LAK on r2SCAN geometries run on indium zinc oxide (amorphous, 1 In per 2 Zn), In atom (neighbours O at 2.08, 2.14, 2.14, 2.18 and 2.24 Å; nearest metal Zn at 2.93 Å; 7.38 Å from the defect) at an O vacancy (charge +1; the missing O was bonded to 1 In and 3 Zn; nearest metals In at 2.2 Å, Zn at 2.4 Å, Zn at 2.5 Å, Zn at 2.6 Å and Zn at 3.3 Å) (remark: not checked against measurements; a learned potential made the glass; the structure isn't a minimum in HSE06; it may ionize in a larger cell; the isotropic part lacks core polarization; this form is never the stable one in HSE06) finished: ¹¹⁵In Fermi contact hyperfine coupling = 13.1 MHz, principal value of A(¹¹⁵In) with the smallest magnitude = 12.8 MHz, intermediate-magnitude principal value of the ¹¹⁵In hyperfine tensor = 12.8 MHz, largest-magnitude principal value of the ¹¹⁵In hyperfine tensor = 13.7 MHz
HSE06 on r2SCAN geometries run on amorphous InGaZnO4, In atom (neighbours O at 2.08, 2.10, 2.16, 2.20 and 2.25 Å; nearest metal Ga at 2.92 Å; 5.0 Å from the defect) at an O vacancy (charge +1; the missing O was bonded to 3 In; nearest metals In at 1.9 Å, In at 2.0 Å, In at 2.2 Å, Zn at 3.1 Å and In at 3.2 Å) (remark: not checked against measurements; a learned potential made the glass; it may ionize in a larger cell; this method's Ga and In couplings were 30 to 70% too small in two measured radicals; the isotropic part lacks core polarization; this form is never the stable one in HSE06) finished: ¹¹⁵In Fermi contact hyperfine coupling = 119 MHz, principal value of A(¹¹⁵In) with the smallest magnitude = 117 MHz, intermediate-magnitude principal value of the ¹¹⁵In hyperfine tensor = 118 MHz, largest-magnitude principal value of the ¹¹⁵In hyperfine tensor = 123 MHz
LAK on r2SCAN geometries run on a-In–Ga–Zn–O with cation ratio In:Ga:Zn = 5:1:6, In atom (neighbours O at 2.10, 2.13, 2.17, 2.20 and 2.22 Å; nearest metal Zn at 2.99 Å; 2.16 Å from the defect) at an O vacancy holding one H (charge 0; as H on metal; the missing O was bonded to 1 In and 3 Zn; nearest metals Zn at 1.9 Å, Zn at 2.0 Å, In at 2.2 Å, Zn at 2.2 Å and Zn at 3.1 Å) (remark: not checked against measurements; a learned potential made the glass; it may ionize in a larger cell; the isotropic part lacks core polarization; this form is never the stable one in HSE06) finished: ¹¹⁵In Fermi contact hyperfine coupling = 116 MHz, principal value of A(¹¹⁵In) with the smallest magnitude = 110 MHz, intermediate-magnitude principal value of the ¹¹⁵In hyperfine tensor = 111 MHz, largest-magnitude principal value of the ¹¹⁵In hyperfine tensor = 127 MHz
HSE06 on r2SCAN geometries run on amorphous In-Ga-Zn oxide (In:Ga:Zn = 4:1:1), In atom (neighbours O at 2.03, 2.10, 2.12 and 2.15 Å; nearest metal In at 3.04 Å; 2.24 Å from the defect) at an O vacancy (charge +1; the missing O was bonded to 4 In; nearest metals In at 1.8 Å, In at 2.1 Å, In at 2.2 Å, In at 2.6 Å and In at 3.6 Å) (remark: not checked against measurements; a learned potential made the glass; this method's Ga and In couplings were 30 to 70% too small in two measured radicals; the isotropic part lacks core polarization; this form is never the stable one in HSE06) finished: ¹¹⁵In Fermi contact hyperfine coupling = 158 MHz, principal value of A(¹¹⁵In) with the smallest magnitude = 145 MHz, intermediate-magnitude principal value of the ¹¹⁵In hyperfine tensor = 147 MHz, largest-magnitude principal value of the ¹¹⁵In hyperfine tensor = 182 MHz
HSE06 on r2SCAN geometries run on a-In–Ga–Zn–O with cation ratio In:Ga:Zn = 2:1:1, In atom (neighbours O at 2.08, 2.10, 2.12 and 2.14 Å; nearest metal Ga at 2.99 Å; 1.84 Å from the defect) at an O vacancy holding one H (charge 0; as H on metal; the missing O was bonded to 3 In and 1 Zn; nearest metals Ga at 1.7 Å, In at 1.8 Å, In at 2.3 Å, Zn at 2.9 Å and In at 3.6 Å) (remark: not checked against measurements; a learned potential made the glass; this method's Ga and In couplings were 30 to 70% too small in two measured radicals; the isotropic part lacks core polarization; this form is never the stable one in HSE06) finished: ¹¹⁵In Fermi contact hyperfine coupling = 578 MHz, principal value of A(¹¹⁵In) with the smallest magnitude = 549 MHz, intermediate-magnitude principal value of the ¹¹⁵In hyperfine tensor = 553 MHz, largest-magnitude principal value of the ¹¹⁵In hyperfine tensor = 634 MHz
LAK on r2SCAN geometries run on amorphous In-Zn oxide (In:Zn = 2:1), In atom (neighbours O at 2.15, 2.16, 2.18, 2.19 and 2.24 Å; nearest metal Zn at 3.00 Å; 3.81 Å from the defect) at an O vacancy (charge +1; the missing O was bonded to 3 In and 1 Zn; nearest metals In at 1.8 Å, In at 2.2 Å, Zn at 2.2 Å, In at 2.8 Å and In at 3.6 Å) (remark: not checked against measurements; a learned potential made the glass; it may ionize in a larger cell; the isotropic part lacks core polarization; this form is never the stable one in HSE06) finished: ¹¹⁵In Fermi contact hyperfine coupling = 61.9 MHz, principal value of A(¹¹⁵In) with the smallest magnitude = 60.8 MHz, intermediate-magnitude principal value of the ¹¹⁵In hyperfine tensor = 61.2 MHz, largest-magnitude principal value of the ¹¹⁵In hyperfine tensor = 63.7 MHz
HSE06 on r2SCAN geometries run on a-In–Ga–Zn–O with cation ratio In:Ga:Zn = 5:1:3, In atom (neighbours O at 2.12, 2.13, 2.16, 2.18, 2.23 and 2.39 Å; nearest metal In at 3.08 Å; 4.46 Å from the defect) at an O vacancy (charge +1; the missing O was bonded to 3 In and 1 Zn; nearest metals In at 1.9 Å, In at 2.1 Å, In at 2.7 Å, Zn at 2.7 Å and In at 3.6 Å) (remark: not checked against measurements; a learned potential made the glass; it may ionize in a larger cell; this method's Ga and In couplings were 30 to 70% too small in two measured radicals; the isotropic part lacks core polarization; this form is never the stable one in HSE06) finished: ¹¹⁵In Fermi contact hyperfine coupling = 46.5 MHz, principal value of A(¹¹⁵In) with the smallest magnitude = 44.6 MHz, intermediate-magnitude principal value of the ¹¹⁵In hyperfine tensor = 45.1 MHz, largest-magnitude principal value of the ¹¹⁵In hyperfine tensor = 49.7 MHz
HSE06 on r2SCAN geometries run on indium gallium oxide (amorphous, 1 In per 5 Ga), In atom (neighbours O at 2.09, 2.10, 2.18, 2.26 and 2.28 Å; nearest metal Ga at 2.92 Å; 2.17 Å from the defect) at an O vacancy (charge +1; the missing O was bonded to 1 In and 2 Ga; nearest metals Ga at 1.9 Å, In at 2.2 Å, Ga at 2.4 Å, Ga at 3.4 Å and Ga at 3.7 Å) (remark: not checked against measurements; a learned potential made the glass; this method's Ga and In couplings were 30 to 70% too small in two measured radicals; the isotropic part lacks core polarization; this form is never the stable one in HSE06) finished: ¹¹⁵In Fermi contact hyperfine coupling = 831 MHz, principal value of A(¹¹⁵In) with the smallest magnitude = 800 MHz, intermediate-magnitude principal value of the ¹¹⁵In hyperfine tensor = 803 MHz, largest-magnitude principal value of the ¹¹⁵In hyperfine tensor = 889 MHz
HSE06 on r2SCAN geometries run on a-In–Ga–Zn–O with cation ratio In:Ga:Zn = 1:1:2, In atom (neighbours O at 2.09, 2.09, 2.28 and 2.34 Å; nearest metal Zn at 3.00 Å; 1.6 Å from the defect) with the most spin in its sphere at an O vacancy holding one H (charge 0; as H on metal; the missing O was bonded to 1 In and 2 Zn; nearest metals In at 1.6 Å, Zn at 2.2 Å, Zn at 2.4 Å, Zn at 3.1 Å and Ga at 3.4 Å) (remark: not checked against measurements; a learned potential made the glass; it may ionize in a larger cell; this method's Ga and In couplings were 30 to 70% too small in two measured radicals; the isotropic part lacks core polarization; this form is never the stable one in HSE06) finished: ¹¹⁵In Fermi contact hyperfine coupling = 3608 MHz, principal value of A(¹¹⁵In) with the smallest magnitude = 3527 MHz, intermediate-magnitude principal value of the ¹¹⁵In hyperfine tensor = 3533 MHz, largest-magnitude principal value of the ¹¹⁵In hyperfine tensor = 3765 MHz
HSE06 on r2SCAN geometries run on indium gallium oxide (amorphous, 2 In per 1 Ga), In atom (neighbours O at 2.11, 2.13, 2.13 and 2.19 Å; nearest metal In at 3.25 Å; 2.06 Å from the defect) with the most spin in its sphere at an O vacancy (charge +1; the missing O was bonded to 4 In; nearest metals In at 2.1 Å, In at 2.1 Å, In at 2.4 Å, In at 2.4 Å and Ga at 3.8 Å) (remark: not checked against measurements; a learned potential made the glass; it may ionize in a larger cell; this method's Ga and In couplings were 30 to 70% too small in two measured radicals; the isotropic part lacks core polarization) finished: ¹¹⁵In Fermi contact hyperfine coupling = 1841 MHz, principal value of A(¹¹⁵In) with the smallest magnitude = 1789 MHz, intermediate-magnitude principal value of the ¹¹⁵In hyperfine tensor = 1791 MHz, largest-magnitude principal value of the ¹¹⁵In hyperfine tensor = 1943 MHz
r2SCAN run on In₂O₃ in the amorphous state, In atom (neighbours O at 2.16, 2.16, 2.17 and 2.17 Å; nearest metal In at 3.14 Å; 1.96 Å from the defect) with the most spin in its sphere at an O vacancy (charge +1; the missing O was bonded to 3 In; nearest metals In at 2.0 Å, In at 2.1 Å, In at 2.5 Å, In at 3.4 Å and In at 3.7 Å) (remark: not checked against measurements; a learned potential made the glass; this method's Ga and In couplings were 30 to 70% too small in two measured radicals; the isotropic part lacks core polarization; this form is never the stable one in HSE06) finished: ¹¹⁵In Fermi contact hyperfine coupling = 1919 MHz, principal value of A(¹¹⁵In) with the smallest magnitude = 1853 MHz, intermediate-magnitude principal value of the ¹¹⁵In hyperfine tensor = 1855 MHz, largest-magnitude principal value of the ¹¹⁵In hyperfine tensor = 2051 MHz
LAK on r2SCAN geometries run on indium gallium oxide (amorphous, 1 In per 1 Ga), In atom (neighbours O at 2.04, 2.07 and 2.20 Å; nearest metal Ga at 3.03 Å; 1.58 Å from the defect) with the most spin in its sphere at an O vacancy holding one H (charge 0; as H on metal; the missing O was bonded to 1 In and 2 Ga; nearest metals In at 1.6 Å, Ga at 2.0 Å, Ga at 2.7 Å, Ga at 3.5 Å and In at 3.7 Å) (remark: not checked against measurements; a learned potential made the glass; the isotropic part lacks core polarization; this form is never the stable one in HSE06) finished: ¹¹⁵In Fermi contact hyperfine coupling = 5083 MHz, principal value of A(¹¹⁵In) with the smallest magnitude = 4965 MHz, intermediate-magnitude principal value of the ¹¹⁵In hyperfine tensor = 4968 MHz, largest-magnitude principal value of the ¹¹⁵In hyperfine tensor = 5316 MHz